DFT results

[r²SCAN] ZrVNb₂N₄ [P3m1], using the ZrTaNb₂N₄ cell parameters: calculated E_gap = 0.00 eV